Simulation summary

According to the Bethe-Salpeter equation (on r2SCAN's bands, from G0W0's gap), TlAsF₆ [R-3] (gap: G0W0) has a theoretical E_opt (lowest bright exciton, QP gap from G0W0) of 7.48 eV.
At the the Bethe-Salpeter equation (on r2SCAN's bands, from G0W0's gap) level, Rb₂Ge₂O₅ [R32] (gap: G0W0) shows a theoretical E_opt (lowest bright exciton, QP gap from G0W0) of 5.27 eV.
According to the Bethe-Salpeter equation (on r2SCAN's bands, from G0W0's gap), Al₅AsO₉ [P-3] has a theoretical E_opt (lowest bright exciton, QP gap from G0W0) of 6.05 eV.
At the the Bethe-Salpeter equation (on r2SCAN's bands, from G0W0's gap) level, NbKO₂F₂ [P2₁/m] (gap: G0W0) shows a theoretical E_opt (lowest bright exciton, QP gap from G0W0) of 5.02 eV.
At the the Bethe-Salpeter equation (on r2SCAN's bands, from G0W0's gap) level, alpha-GaAsO4 [P3121] (gap: G0W0) shows a theoretical E_opt (lowest bright exciton, QP gap from G0W0) of 6.44 eV.
At the the Bethe-Salpeter equation (on r2SCAN's bands, from G0W0's gap) level, Ta₄HgMg₇O₁₈ [P3] (gap: G0W0) shows a theoretical E_opt (lowest bright exciton, QP gap from G0W0) of 4.40 eV.